Computed values

HSE06 run on molybdenum sulfide MoS2, two-dimensional (2D) nanosheet, two layers, turned 180°, S over Mo finished: electron affinity = 4.02 eV
r2SCAN run on ordered Cd0.5Zn0.5Se0.5Te0.5 (P3m1, #156) finished: calculated band gap = 1.29 eV